Computed values

Calculations on HfInCuS3 [Cmcm] with GW (G0W0@r²SCAN) yield a theoretical band gap Eg of 1.72 eV.

With r2SCAN meta-GGA, we obtain for Pd2IrSc3 [P4/mmm] an EFG Vzz (Ir) of 1.10 ×10²¹ V/m², an Ir-site field-gradient asymmetry parameter of 0.00, a size of the Ir NMR quadrupolar coupling CQ of 21.8 MHz, a highest ν_NQR(Ir) of 10.9 MHz and an EFG Vzz (Pd) of 0.36 ×10²¹ V/m².